Simulation summary

Q: What does r2SCAN molecular dynamics give for the recoil ejection of Ti from the surface of pristine TiN(100) after an uptake of 22.4 O atoms nm⁻² (14.77 eV primary knock-on atom Ti, 2.15 Å deeper than the outermost atom, 5 Ti–O bonds to the slab, directed along the normal toward vacuum, 0.71 nm² cell, 0 K, one simulation)?
A: The surface-normal KE of Ti (t = 68 fs) is 2.26 eV, the surface-normal KE of Ti (t = 87.58 fs) is 1.56 eV, the surface-normal KE of Ti (t = 108.37 fs) is 1.24 eV and the surface-normal KE of Ti (t = 130.83 fs) is 1.11 eV.